First-principles data

With r2SCAN on r2SCAN+rVV10 geometries, we obtain for a surface Mo atom (bonded to 10 Mo, and to C of the adsorbate; 0.1 Å above the adsorbate-free surface's top heavy atom; one of 2 alike) beside intact adsorbed CH2 on clean (110) surface of molybdenum (coverage = 0.89/nm2) an initial-state Bader charge of Mo (no core hole) of 0.20 e and a Bader charge of Mo with the core hole (hole charge included) of -0.24 e.